Calculated properties

Q: What does a mean-field microkinetic model on optB88-vdW//rev-vdW-DF2 (worse than guessing on published processes) give for thermal ALD of NiSi on Ni/Si-terminated NiSi(010) (axes b < a < c) from Ni(Me-amd)2, then SiH4, then H2 (doses: 10 Pa for 2 s then 100 Pa for 10 s then 100 Pa for 10 s, with 5 s purges, Me-amd: N,N'-dimethylacetamidinate) (remark: this model missed its lab check; growth from the precursor alone may be false; the precursor already loosens a ligand as it lands; the model has no sink for the precursor's carbon, so any that stays limits growth; saturation is unsure, as dense layers rebuild the surface; unlimited, CVD-like growth from an endless supply of gas, off the film's composition, with solid C favoured; the amount may depend on the film's assumed reach)?
A: The net growth per cycle of nickel at a deposition temperature of 300 °C is 85 atoms/nm², the net growth per cycle of silicon at a deposition temperature of 300 °C is 170 atoms/nm², the net growth per cycle of nickel at a deposition temperature of 400 °C is 2500 atoms/nm² and the net growth per cycle of silicon at a deposition temperature of 400 °C is 5000 atoms/nm².